{"formula": "Y3Sc2BN6", "sg": "Cm", "xc": "DFT (r2SCAN)", "average B-site bond length (5 nearest neighbors) [Å]": 2.057}
{"formula": "InBSb2", "sg": "Cm", "xc": "DFT (PBE)", "average B-site bond length (5 nearest neighbors) [Å]": 2.487}